- RuMgBiO<sub>6</sub> [P-31c], 600 K: r²SCAN median free path of the heat carriers 12 nm, median group velocity v<sub>g</sub> of the heat carriers 2.6 km s⁻¹, thermal-conductivity-weighted median phonon lifetime 4.4 ps